Li2TaNbO6 in No. 148, biaxially strained by +1.6% in the (0001) plane; PBEsol; unit-cell edge length a 5.249 Å; unit cell dimension c 13.57 Å; ρ 5.904 g/cm^3; average nearest-neighbor distance 1.996 Å; shortest Li–neighbor distance in the first coordination shell 2.038 Å; maximum first-shell bond length around lithium 2.038 Å
SrLuNi2O5 in No. 51; PBE+U; unit-cell edge length a 7.605 Å; unit-cell edge length b 3.807 Å; unit cell dimension c 7.550 Å